hybrid DFT (HSE06) predicts that C$_{12}$H$_{12}$Br$_{12}$ (P-1, #2) (remark: doubtful) has a hole mass (harmonic mean over directions) of 2.851 m_e. TASK gives Au1 Br4 Cl2 Cs2 Cu1 (I4/mmm, #139) (-2% axial strain in the [100] direction) (remark: doubtful) a hole mass (harmonic mean over directions) of 0.398 m_e.